Computed values

orthorhombic NiCu3 (No. 47) | GGA-PBE (remark: doubtful) | density of states within about 0.2 eV of the Fermi level 0.522 states/eV per atom